Formula	Symmetry	System	Functional	Remark	Result
zinc-blende SiGe	F-43m	P on Ge's site next to a vacancy of Ge, an ordered alloy, net spin 0 μB at charge +1 and 1 μB at charge 0, in a metastable form at charge 0	DD-r²SCAN	the same atoms are lower as another defect; such values missed their lab check	Franck–Condon relaxation energy in charge state +1 after a vertical transition from charge state 0 0.14 eV; Huang–Rhys factor in charge state +1, starting from the geometry of charge state 0 14; effective mode energy in charge state +1, one-dimensional +1/0 configuration coordinate 10 meV; Franck–Condon relaxation energy in charge state 0 after a vertical transition from charge state +1 0.15 eV; Huang–Rhys factor in charge state 0, starting from the geometry of charge state +1 16; effective mode energy in charge state 0, one-dimensional +1/0 configuration coordinate 10 meV
gas-phase abstraction Al(CH3CH(CH3)O)(CH3)2 + O → Al(CH3CH(CH3)O)(CH2)(CH3) + OH	-	-	transition-state theory with Eckart tunneling on PBE0-D3(BJ)//ωB97X-D3(BJ)	in ωB97M-V at 300 °C it's limited by collisions, so only an upper bound; overstated, as the saddle lies below the reactants; the pair may be trapped as a complex	base-10 logarithm of the limiting high-pressure rate constant k∞ in cm³ molecule⁻¹ s⁻¹ at 100 °C -9.2; base-10 logarithm of the limiting high-pressure rate constant k∞ in cm³ molecule⁻¹ s⁻¹ at 200 °C -9.2; base-10 logarithm of the limiting high-pressure rate constant k∞ in cm³ molecule⁻¹ s⁻¹ at 300 °C -9.1; base-10 logarithm of the limiting high-pressure rate constant k∞ in cm³ molecule⁻¹ s⁻¹ at 400 °C -9.1
α-cristobalite SiO2(101) with 4.9 single silanols per nm²	-	band of the bend of OH bonded to Si (mixed with the Si-O stretch of OH bonded to Si; motion of the slab's own bonds; 2 modes per cell) at the reacting site before the step O-H* + HfCp(NMe2)3 → O-Hf(C5H5)(NMe2)2* + HNMe2, 1.6 nm² cell	rev-vdW-DF2	such values missed their lab check in r2SCAN+rVV10	intensity-weighted centroid of the harmonic frequencies 976 cm^-1
stibnite Sb2S3	Pnma	In on Sb's site, on the 4c site with 5 S neighbours at a mean 2.70 Å	DD-RSH-CAM	a further charge may be stable	maximum stable charge state, q_max 0.00 e; lowest stable net charge -2 e
short-circuited TiN(111)/Pca2_1-HfO2(001)/TiN(111) heterostructure with each electrode terminated by its Ti plane	-	10 cation planes thick, rock-salt TiN strained to fit the film, abrupt single-domain model, polarization counted from cubic fluorite, at the interface that the polarization points away from	r²SCAN+rVV10	not checked against measurements	d_int (last cation plane of the film to first plane of the electrode) 2.77 angstrom; Δz_buckling (first electrode layer) 0.16 angstrom; Bader charge per unit area of the electrode half nearer the interface 6.35 e/nm²; mean O Bader charge (outermost O sites of the film) -1.40 e; max. height of film O above the film's terminating cation layer 1.67 angstrom
V_O near the Al2O3/In0.5Ga0.5As(001) interface (As-terminated In0.5Ga0.5As)	-	3.6 Å into the amorphous Al2O3 from interface 2, the lower As-terminated (001) face of In0.5Ga0.5As against Al2O3, at a site bonded to 3 Al	TASK	one site in one model; includes a wider rearrangement of the stack; not converged with the cell's size; a lower structure may be missing; the same calculation in HSE06 missed its lab check	effective Hubbard correlation energy U of the defect at charge +1 -1.43 eV
adsorbate-free Cu(111)	-	C atom (in CH3; bonded to 3 H, and to 3 Cu of the surface) of the adsorbed product of the step InMe3 → InMe2* + Me*, surface coverage 1.14 nm⁻²	PBEsol ΔSCF on r²SCAN+rVV10 geometries	not checked against measurements; the product may have lower forms	ΔBE(C 1s) vs. C bonded to 3 H and In in InMe3(g) (adsorbate-free surface work function added) -0.81 eV
monoclinic hafnium oxide	-	C(O)–Cu(i) pair, charge 0, spin 1/2, on the O site with 4 Hf at a mean 2.20 Å, about C1 symmetry, nucleus: Hf with 6 O at 2.04 to 2.31 Å and 1 C at 2.21 Å, 2.21 Å from the atom with the most spin	HSE06 hybrid DFT	-	spin density integrated over the atom's Voronoi cell 0.009 electrons; d-orbital spin population in the atom's PAW sphere 0.002 electrons
InGaZnO4 with an amorphous structure	-	Ga atom (bonded to 5 O; 3.92 Å from the defect) at an O vacancy with one H 2.1 Å away (charge -1; as H on metal; the missing O was bonded to 1 Ga and 2 Zn; the metals nearest to the vacant site are Zn at 1.4 Å, Ga at 1.6 Å, Zn at 2.8 Å, Zn at 3.4 Å and Zn at 3.6 Å)	HSE06 on r²SCAN geometries	such values missed their lab check; a learned potential made the glass; metals trap two of the electrons, and in HSE06 such forms are almost never as stable as charge +1	C_Q(⁷¹Ga) 21.5 MHz
gas-phase dissociation MeSH⁺ → SMe⁺ (rearranged) + H	-	parent molecule: methanethiol	ωB97M-V//ωB97X-D3(BJ)	not checked against measurements	dissociation energy at 0 K 2.18 eV
otherwise H-covered diamond(001)-2×1	-	reaction C2H4(g) → C2H4* (addition to dangling bonds; one C atom bonds to each site) at the two atoms of one dimer (bare C and bare C), 1.01 nm² cell	ωB97M-V//r²SCAN+rVV10 with a CCSD(T) cluster correction	r2SCAN+rVV10 missed its lab check on barriers	ΔE‡ (from the adsorbed state) 1.89 eV; apparent barrier referenced to separated reactants 1.65 eV; reverse activation barrier Ea(rev) 4.76 eV; overall energy barrier (largest rise from any state to a later one) 1.89 eV
monoclinic ZrO2	P21/c	Cl on O's site next to Ta on Zr's site, charge -1, spin 1/2, on the O site with 3 Zr at a mean 2.09 Å, about C1 symmetry, nucleus: O with 3 Zr at 2.12 to 2.18 Å and 1 Ta at 2.19 Å, 2.19 Å from the atom with the most spin	HSE06 hybrid DFT	this charge is never the stable one	¹⁷O A-tensor eigenvalue of smallest magnitude 2.16 MHz; principal component of A(¹⁷O) with the second-largest magnitude 5.05 MHz; oxygen-17 hyperfine interaction tensor eigenvalue farthest from zero -13.4 MHz; core spin-polarisation contribution to A_iso(¹⁷O) 3.27 MHz
magnesium oxide (MgO)	-	Au(i) defect, lowest-energy state along the hop path	HSE06 hybrid DFT	a rival form or path lies close; not checked against measurements	minimum eigenvalue of the elastic dipole tensor P(q = -1), electron chemical potential at the VBM (positive for a defect that expands the host) 35.5 eV; P2 (principal elastic dipole components ordered P1 ≤ P2 ≤ P3, positive = expansive), q = -1, EF = E_VBM 51.1 eV; maximum principal elastic dipole, charge -1, EF − E_VBM = 0 (positive for expansion) 55.6 eV
aluminum arsenide (AlAs)	No. 216	interstitial Cu at the As core of the 90° Shockley partial, Burgers vector 1/6⟨112⟩, line along ⟨110⟩, glide plane (111), core structure: glide set, with the double-period reconstruction, one defect per 16.1 Å of line	HSE06 on r²SCAN geometries	the same calculation in r2SCAN missed its lab check in Si; includes the potential of a charged line, which depends on the cell	defect–dislocation binding energy at EF = EV + 0.77 eV, positive for attraction -0.04 eV; defect–dislocation binding energy at EF = EV + 1.45 eV, positive for attraction 2.06 eV
Si on Ga's site near the interface of Si3N4 on the polar faces of Al0.25Ga0.75N	-	5.8 Å into the Al0.25Ga0.75N from interface 1, the metal face, (0001), of Al0.25Ga0.75N against Si3N4, at a site bonded to 4 N	TASK	one site in one model; shallow levels aren't counted	charge state stable throughout the band gap of Al0.25Ga0.75N 1 e
Pb_Mo point defect in suspended monolayer 2H-MoS2	-	-	HSE06 hybrid DFT	the same atoms are lower as another defect; such sites, shapes and spins missed their lab check	Bader charge of Pb for the defect in charge state -1 1.22 e; net magnetic moment from spin at q = -2 0.0 μB; d(Pb–S) to the nearest neighbour at q = -2 2.60 angstrom; Bader charge of Pb for the defect in charge state -2 1.24 e
*CH3CH2I → *C2H5 + *I on (CH3)3CN*-precovered Mo(110), 2.9 (CH3)3CN* nm⁻²	-	in-plane cell area 1.75 nm²	rev-vdW-DF2	not checked against measurements	reaction energy with each species adsorbed separately -2.04 eV
OH-terminated 4H-SiC(0001) (one OH per surface Si atom)	-	band of the bend of OH bonded to Si (the 2nd highest in wavenumber of 4 such; one mode per cell) at the reacting site after the step O-H* + Hf(NMe2)4 → O-Hf(NMe2)3* + HNMe2, in-plane cell area of 1.0 nm²	r²SCAN+rVV10	an idealized termination; the product may have lower forms	harmonic vibrational wavenumber ν̃ 1006 cm^-1; harmonic wavenumber after deuteration (H → D) 743 cm^-1
Mo2N thermal ALD using MoF6 as the first precursor and (CH3)2NNH2 as the second, on the Mo/N-terminated β-Mo2N(001) substrate	-	doses: 10 Pa for 2 s then 100 Pa for 10 s, with 5 s purges	a mean-field microkinetic model on rev-vdW-DF2 (worse than guessing on published processes)	this model missed its lab check; the model lacks some of a nitride's states, so a lack of growth may be false; no growth of Mo2N, with solid MoF3 favoured; that may be false, as this functional puts deposition too far uphill	net areal density of Mo atoms added per cycle at 400 °C 0.00 atoms/nm²; net areal density of N atoms added per cycle at 400 °C 0.00 atoms/nm²
beta-silicon nitride	No. 176	Ta(i) defect, spin-polarized, total moment 3 μB at charge state +2 and 2 μB at charge state +1	HISS	from an extrapolated curve; such barriers missed their lab check, and real ones can be far lower	Eb,n (classical, CC diagram, q = +2 before capture) 2.40 eV
HZO (HfZrO4)	No. 7	N(O)–Si(Hf) pair, polar orthorhombic phase, Hf and Zr in alternate (001) planes, charge +3, at a 3-fold site of O, C1 symmetry, local vibrational mode: the 2nd highest of 2	PBEsol at r²SCAN's lattice	its lab check passed, but had no case like this	ω_harm 817 cm^-1
H-covered AlN(0001)-2×2 with N adatoms	-	reaction GeH4(g) + H* → GeH3* + H2(g) (exchange with a surface group; the molecule's H atom bonds to the surface group's H atom, and the rest of the molecule stays on the surface) at a surface N adatom, 1.00 nm² cell	HSE06-D3(BJ)//r²SCAN+rVV10	not checked against measurements; the product isn't quite the equation's	reverse activation energy from the adsorbed products 0.21 eV
polar orthorhombic (Pca21) ZrO2 with Y on 6.25% of the cation sites and Mo on 3.12% of the cation sites	-	stress-free, one quasi-random Zr29Y2MoO64 cell, uniform polarization reversal with oxygen crossing the cation planes, through Pbcm	HSE06 on r²SCAN+rVV10 geometries	not checked against measurements	ferroelectric switching barrier 159.7 meV per formula unit
zircon-type hafnium silicate	-	La(Hf)–Ti(Hf) pair, charge -1, atom: O with 1 Si at 1.62 Å, 1 Ti at 2.03 Å and 1 La at 2.34 Å, 2.0 Å from the defect	r²SCAN ΔSCF	such values missed their lab check	O 1s XPS chemical shift relative to the defect-free host -0.71 eV; O 1s BE shift due to initial-state effects, relative to the perfect lattice -0.47 eV; final-state contribution to the O 1s core-level shift relative to the perfect crystal -0.24 eV